First-principles data

bare Cu(111), surface Cu atom (bonded to H and 9 Cu; 0.1 Å above the adsorbate-free surface's top heavy atom; one of 3 alike) beside the adsorbed product of the step BH3 → BH2* + H*, coverage 1.14 per nm²
functional: PBEsol ΔSCF on r2SCAN+rVV10 geometries
remark: its lab check passed, but had no case like this; the product may have lower forms
Cu 2p3/2 binding energy (referenced to the Fermi level, calibrated to one measured line): 932.70 eV
Cu 2p3/2 core-level shift with respect to the substrate line: -0.11 eV